First-principles data

r2SCAN+rVV10 predicts that CsCuZrSe$_{3}$ (Cmcm, orthorhombic) has a calculated largest E$_{g}$ near the Fermi energy of 0.492 eV and a calculated highest occupied to lowest unoccupied eigenvalue gap of 0.492 eV. GW (G0W0@HSE06) predicts that the neutral point defect $\mathrm{C_{i}}$ in TiSi$_{2}$C$_{3}$ (Cm, monoclinic) (48-atom supercell) has a calculated largest E$_{g}$ near the Fermi energy of 1.876 eV and a calculated highest occupied to lowest unoccupied eigenvalue gap of 1.876 eV. r2SCAN+rVV10 gives silicon (Si) (C2/m, monoclinic) a calculated largest E$_{g}$ near the Fermi energy of 0.371 eV and a calculated highest occupied to lowest unoccupied eigenvalue gap of 0.371 eV. When Si (phase not stated) is measured, the band gap is 1.1 eV (indirect, bulk). TPSSh predicts that Y$_{2}$Sc$_{2}$GaN$_{5}$ (R3m, rhombohedral) has a calculated largest E$_{g}$ near the Fermi energy of 1.020 eV and a calculated highest occupied to lowest unoccupied eigenvalue gap of 1.020 eV. HISS+SOC gives the point defect $\mathrm{Sc_{La}}$ in La$_{2}$Y$_{2}$Zr$_{3}$O$_{12}$ (R$\bar{3}$, rhombohedral) (on 1 of 4 sublattice sites) a calculated largest E$_{g}$ near the Fermi energy of 6.389 eV and a calculated highest occupied to lowest unoccupied eigenvalue gap of 6.389 eV. RS-DDH predicts that FrSbO$_{3}$ (R$\bar{3}$, rhombohedral) has a calculated largest E$_{g}$ near the Fermi energy of 5.496 eV and a calculated highest occupied to lowest unoccupied eigenvalue gap of 5.496 eV. revPBE0 gives HgZn2Te3 (Cm) a calculated largest E$_{g}$ near the Fermi energy of 2.143 eV and a calculated highest occupied to lowest unoccupied eigenvalue gap of 2.143 eV. r2SCAN gives Ga5Al3As8 (P1) a calculated largest E$_{g}$ near the Fermi energy of 1.276 eV and a calculated highest occupied to lowest unoccupied eigenvalue gap of 1.276 eV. HLE17 predicts that the point defect $\mathrm{Al_{Zn}}$ (site 2 of 3) in Mg$_{3}$CdZn$_{4}$O$_{8}$ (C2, monoclinic) (dopant: Al, 12.5%) has a calculated largest E$_{g}$ near the Fermi energy of 2.879 eV and a calculated highest occupied to lowest unoccupied eigenvalue gap of 0.000 eV. OFR2 gives the neutral point defect $\mathrm{Va_{As}}$ (next to 4 Ga) in In$_{3}$Ga$_{2}$As$_{2}$Sb$_{3}$ (Imm2, orthorhombic) (30-atom supercell) a calculated largest E$_{g}$ near the Fermi energy of 0.250 eV and a calculated highest occupied to lowest unoccupied eigenvalue gap of 0.000 eV. GW (G0W0@r2SCAN) predicts that a neutral O interstitial in Cs4FeO3 (P-1) (32-atom cell) (remark: doubtful) has a calculated largest E$_{g}$ near the Fermi energy of 1.586 eV. HSEsol predicts that Zn substituting for Cd (next to 4 Te) in Cd3Hg2STe4 (P1) (1 in 9) has a calculated largest E$_{g}$ near the Fermi energy of 0.774 eV and a calculated highest occupied to lowest unoccupied eigenvalue gap of 0.774 eV.